r²SCAN gives Pt substituting for Ir in TaMoIr2 (P4/mmm) (1 in 16) a substitution energy E_sub of -0.2 eV.
rMS-RPBEl gives monoclinic Nb2W5Mo5 (C2/m) an electronic density of states near the Fermi level (within about 0.4 eV) of 0.452 states/eV per atom.
rVV10 gives the neutral point defect v_S in trigonal SnPt2SSe5 (P3m1) (calculated in a cell of 36 atoms) an electronic density of states near the Fermi level (within about 0.4 eV) of 0.278 states/eV per atom.
HSE06 predicts that the (10-10) surface of ZrNi3Ge2 (P63/mmc) (10.3 Å film) has an electronic density of states near the Fermi level (within about 0.2 eV) of 0.500 states/eV per atom.
r²SCAN+D3(BJ) gives the point defect As_Se (site 1 of 7) in triclinic TaMo3Se7Te (P1) (substitution level 1/14) a cell length a of 3.387 angstrom, a b lattice parameter of 5.859 angstrom, a c of 13.31 angstrom, an average distance from the impurity site to the 3 nearest atoms of 2.505 angstrom and a relative variation of the volume per atom of -0.582 %.
r²SCAN gives the neutral point defect Mg_Ca (site 1 of 2) in tetragonal Ca3MgIn12 (P4/mmm) (calculated in a cell of 32 atoms) an average nearest-neighbor outward relaxation at the defect site of -0.037 angstrom and a largest host-atom relaxation distance of 0.062 angstrom.
AM05 predicts that triclinic Ni8PdAuSn2 (P-1) has a calculated E_gap of 0.0 eV.
PBEsol gives orthorhombic Sc3GaO (Cmcm) a transverse sound velocity v_t of the polycrystalline aggregate of 4.066 km s⁻¹ and a Debye characteristic temperature from elastic data of 529.2 K.
BEEF-vdW predicts that CoPtNi3Al5 (P4mm) has an electronic density of states near the Fermi level (within about 0.4 eV) of 0.461 states/eV per atom.
r²SCAN predicts that the hexagonal Zr2NiZn3 (10-10) surface (P6_3/mmc) (film 13.2 angstroms in thickness) has an electron work function of 3.7 eV.
HSE06 gives Sr substituting for Ba (10-fold site) in Ba3V2O8 (R-3m) (8.33% Sr) a calculated maximum gap around the Fermi energy of 5.461 eV and a calculated energy of the lowest unoccupied state relative to the highest occupied state of 5.461 eV. Experimentally, undoped Ba3V2O8 (rhombohedral, R-3m) has an optical gap of 4.0 eV (fundamental absorption boundary, optical absorption).
r²SCAN gives the point defect Li_Cu (site 1 of 4) in hexagonal Cu10Sn3 (P6_3/m) (substitution level 1/20) a cell length a of 7.312 angstrom, a c of 7.832 angstrom, an average distance from the impurity site to the 6 nearest atoms of 2.628 angstrom and a relative variation of the volume per atom of 0.676 %.
rVV10 predicts that Cu4Zn2TiGeS8 (Pm) (remark: doubtful: it includes the strain energy of another functional's geometry) has a mixing enthalpy with respect to Pmn21 Cu2ZnTiS4 and Pmn21 Cu2ZnGeS4 of 0.517 meV per atom.
PBEsol+DMFT predicts that monoclinic Mn2Al5Cd7 (C2) has a largest paramagnetic-state d-shell local moment at long times of 2.464 Bohr magnetons and a maximum instantaneous local moment of a d shell of 2.908 Bohr magnetons.
PBEsol predicts that orthorhombic Fe6Co6NiPd (Amm2) has a total magnetic moment per atom of 1.9 μB/atom.
LDA gives the neutral point defect v_H (1-fold site) in tetragonal Sr2PtH4 (I4/mmm) (35-site supercell, all Δμ = 0 relative to the elemental phases) (remark: doubtful: it includes the strain energy of another functional's geometry) a ΔE_f of 2.1 eV.
rVV10 predicts that the point defect Fe_Mo (site 1 of 3) in trigonal Mo3VS3Se5 (P3m1) (substitution level 1/9) has an electronic density of states near the Fermi level (within about 0.4 eV) of 0.360 states/eV per atom, an electron spin polarization in an energy window around E_F of 3.49 %, a net magnetic moment of the simulation cell (spin only) of 3.801 Bohr magnetons and a highest spin moment of any atom of 1.211 Bohr magnetons.
r²SCAN gives the point defect Ag_In (site 2 of 2) in monoclinic indium vanadate (C2/m) (substitution level 1/4) a net magnetic moment of the simulation cell (spin only) of 2 Bohr magnetons and a highest spin moment of any atom of 0.785 Bohr magnetons.
r²SCAN+rVV10 gives the point defect Sb_Mo (site 2 of 3) in trigonal TiMo3Se2Te6 (P3m1) (dopant: Sb, 11.1%) a cell length a of 3.563 angstrom, a c of 27.97 angstrom, an average distance from the impurity site to the 6 nearest atoms of 3.023 angstrom and a relative variation of the volume per atom of 2.771 %.
LDA gives the neutral point defect H_i in trigonal YInSe3 (P3m1) (35-site supercell, all Δμ = 0 relative to the elemental phases) (remark: doubtful: it includes the strain energy of another functional's geometry) a ΔE_f of 0.7 eV.
r²SCAN+SOC predicts that the orthorhombic Pt2Cu (100) surface (Cmcm) (film 5.6 angstroms in thickness) (remark: doubtful: it includes the strain energy of another functional's geometry) has an E_surf of 2.0 J/m2.
rev-vdW-DF2 predicts that a free-standing 2D crystal of monoclinic In3Ga3Se4Te2 (Cm) (2L) (remark: doubtful) has an electron affinity (EA) of 4.6 eV.
r²SCAN+rVV10 predicts that a neutral Se vacancy (site 4 of 4) in Ge8S3Se4Te (Pm) (32-atom cell, from the pure elements) has a ΔE_f of 2.5 eV.
r²SCAN+rVV10 gives monoclinic CuCo2Ge2 (P2/c) an electronic density of states near the Fermi level (within about 0.4 eV) of 0.457 states/eV per atom, an electron spin polarization in an energy window around E_F of -4.17 % and a highest spin moment of any atom of 0.764 Bohr magnetons.